Computed values

polar orthorhombic (Pca21) HfO2 with Sc on 18.8% of the cation sites and compensating vacancies on 4.69% of the O sites, stress-free, one quasi-random Hf26Sc6O61 cell, single domain, axis 1 the long one and 3 along the polarization as counted from fluorite
functional: HSE06
remark: not checked against measurements; the polar phase is strongly distorted; a more distorted form of the stress-free polar phase is lower
piezoelectric coefficient d31: 0.6 pm/V
piezoelectric coefficient d32: -3.9 pm/V
piezoelectric coefficient d15: -0.9 pm/V
piezoelectric coefficient d24: 10.7 pm/V

charge-compensated Al/Si co-doped polar orthorhombic Hf₀.₅Zr₀.₅O₂ (Pca2_1) with Al on 12.5% and Si on 6.25% of cation sites and vacancies on 3.12% of O sites, stress-free, one Hf₁₃Zr₁₃Al₄Si₂O₆₂ SQS, monodomain, 1 = long axis, 3 = polarization direction with fluorite as the nonpolar reference
functional: r²SCAN+rVV10
remark: not checked against measurements; the polar phase is strongly distorted; uncertain, as one strain is very soft
piezoelectric coefficient d31: -13.4 pm/V
piezoelectric coefficient d32: -0.7 pm/V
piezoelectric coefficient d15: -32.2 pm/V
piezoelectric coefficient d24: 25.6 pm/V

wurtzite AlN co-doped with Ca (33.3% of cation sites) and Ta (16.7% of cation sites), zero stress, one Al₂₄Ca₁₆Ta₈N₄₈ special quasirandom structure (SQS), single-domain
functional: r²SCAN+rVV10
remark: this method missed its lab check; uncertain, as one strain is very soft
piezoelectric coefficient d31: -10.2 pm/V
piezoelectric coefficient d15: -3.7 pm/V

polar orthorhombic (Pca21) ZrO2 with Gd on 18.8% of the cation sites and compensating vacancies on 4.69% of the O sites, stress-free, one quasi-random Zr26Gd6O61 cell, single domain, axis 1 the long one and 3 along the polarization as counted from fluorite
functional: r²SCAN+rVV10
remark: not checked against measurements; the polar phase is strongly distorted; a more distorted form of the stress-free polar phase is lower; linear only in small strains
piezoelectric coefficient d31: 2.3 pm/V
piezoelectric coefficient d32: -1.9 pm/V
piezoelectric coefficient d15: 2.3 pm/V
piezoelectric coefficient d24: 11.9 pm/V

charge-compensated Al/Ga co-doped polar orthorhombic ZrO₂ (Pca2_1) with Al on 3.12% and Ga on 3.12% of cation sites and vacancies on 1.56% of O sites, stress-free, one Zr₃₀AlGaO₆₃ SQS, monodomain, 1 = long axis, 3 = polarization direction with fluorite as the nonpolar reference
functional: LDA
remark: not checked against measurements
piezoelectric coefficient d31: -1.9 pm/V
piezoelectric coefficient d32: -3.3 pm/V
piezoelectric coefficient d15: -5.9 pm/V
piezoelectric coefficient d24: 18.2 pm/V

Pca2₁ ZrO₂ with 25% Ce on the cation sites, stress-free, one Zr₂₄Ce₈O₆₄ SQS, monodomain, 1 = long axis, 3 = polarization direction with fluorite as the nonpolar reference
functional: r²SCAN+rVV10
remark: not checked against measurements; the polar phase is strongly distorted
piezoelectric coefficient d31: 3.4 pm/V
piezoelectric coefficient d32: -2.5 pm/V
piezoelectric coefficient d15: 0.8 pm/V
piezoelectric coefficient d24: 12.7 pm/V

charge-compensated Ga/Sc co-doped polar orthorhombic ZrO₂ (Pca2_1) with Ga on 6.25% and Sc on 6.25% of cation sites and vacancies on 3.12% of O sites, stress-free, one Zr₂₈Ga₂Sc₂O₆₂ SQS, monodomain, 1 = long axis, 3 = polarization direction with fluorite as the nonpolar reference
functional: HSE06
remark: not checked against measurements; the polar phase is strongly distorted; uncertain, as one strain is very soft
piezoelectric coefficient d31: 4.9 pm/V
piezoelectric coefficient d32: -5.5 pm/V
piezoelectric coefficient d15: -3.3 pm/V
piezoelectric coefficient d24: 20.8 pm/V

B-doped wurtzite GaN with B on 12.5% of cation sites, zero stress, one Ga₄₂B₆N₄₈ special quasirandom structure (SQS), single-domain
functional: LDA
remark: the same calculation in r2SCAN+rVV10 missed its lab check
piezoelectric coefficient d31: -1.1 pm/V
piezoelectric coefficient d15: -2.3 pm/V

polar orthorhombic (Pca21) ZrO2 with Ti on 25% of the cation sites, stress-free, one quasi-random Zr24Ti8O64 cell, single domain, axis 1 the long one and 3 along the polarization as counted from fluorite
functional: r²SCAN+rVV10
remark: not checked against measurements; uncertain, as one strain is very soft
piezoelectric coefficient d31: -58.9 pm/V
piezoelectric coefficient d32: -5.1 pm/V
piezoelectric coefficient d15: -46.6 pm/V
piezoelectric coefficient d24: 6.1 pm/V

Pca2_1 Hf₀.₅Zr₀.₅O₂:Mo with 12.5% Mo and 6.25% charge-compensating vacancies, both on the cation sublattice, stress-free, one Zr₁₄Hf₁₂Mo₄O₆₄ SQS, monodomain, 1 = long axis, 3 = polarization direction with fluorite as the nonpolar reference
functional: LDA
remark: not checked against measurements; uncertain, as one strain is very soft
piezoelectric coefficient d31: -20.4 pm/V
piezoelectric coefficient d32: 0.5 pm/V
piezoelectric coefficient d15: -12.3 pm/V
piezoelectric coefficient d24: 5.4 pm/V

Pca2₁ ZrO₂ with 12.5% Sc on cation sites, compensated by vacancies on 3.12% of O sites, stress-free, one Zr₂₈Sc₄O₆₂ SQS, monodomain, 1 = long axis, 3 = polarization direction with fluorite as the nonpolar reference
functional: r2SCAN
remark: not checked against measurements; the polar phase is strongly distorted
piezoelectric coefficient d31: 2.7 pm/V
piezoelectric coefficient d32: -5.2 pm/V
piezoelectric coefficient d15: -0.1 pm/V
piezoelectric coefficient d24: 12.8 pm/V

Pca2₁ ZrO₂ with 18.8% Al on cation sites, compensated by vacancies on 4.69% of O sites, stress-free, one Zr₂₆Al₆O₆₁ SQS, monodomain, 1 = long axis, 3 = polarization direction with fluorite as the nonpolar reference
functional: r2SCAN
remark: not checked against measurements; the polar phase is strongly distorted
piezoelectric coefficient d31: 0.6 pm/V
piezoelectric coefficient d32: -2.8 pm/V
piezoelectric coefficient d15: 0.7 pm/V
piezoelectric coefficient d24: 21.2 pm/V